Task: estimate the r2SCAN meta-GGA result for an O atom (bonded to 2 In, 1 Ga and 1 Zn at 1.85 to 2.51 Å) in melt-quenched amorphous InGaZnO4 (quench rate 3 K/ps) (defect-free, quenched sample 3) (remark: such values missed their lab check; a learned potential made the glass; the sign means little, as η is near 1).
Answer: quadrupole coupling C_Q of ¹⁷O 3.73 MHz and field-gradient asymmetry η 0.98